First-principles data

Calculations on V2NbMoC3 [R3m] with SevenNet-l3i5 (machine-learned potential) yield a modulus of rigidity (Hill average) of 66.89 GPa, an isotropic Young's modulus in the Voigt–Reuss–Hill (VRH) scheme of 182.0 GPa, a C11 of 325.5 GPa, a C12 of 166.6 GPa, a C13 of 168.3 GPa and a C33 of 295.1 GPa.